Calculated properties

α-Ge, vanadium interstitial, at the measured lattice, charge +1, spin 2, about Td symmetry, nucleus: Ge with 4 Ge at 2.44 to 2.45 Å, 6.19 Å from the atom with the most spin, mean of 12 alike by HSE06 hybrid DFT (remark: a mean over unlike nuclei or directions; the isotropic part lacks core polarization) -> isotropic hyperfine coupling A_iso of the ⁷³Ge nucleus -0.88 MHz, uniaxial part (A∥ − A_iso)/2 of the Ge-73 hyperfine tensor -0.03 MHz
rutile GeO2 (P42/mnm), Rh on Ge's site, charge 0, spin 1/2, about D2h symmetry, nucleus: Ge with 6 O at 1.86 to 1.92 Å, 2.9 Å from the atom with the most spin, mean of 2 alike by DD-PBE0 on HSE06 geometries (remark: the isotropic part lacks core polarization) -> isotropic hyperfine coupling A_iso of the ⁷³Ge nucleus 1.96 MHz, uniaxial part (A∥ − A_iso)/2 of the Ge-73 hyperfine tensor -0.07 MHz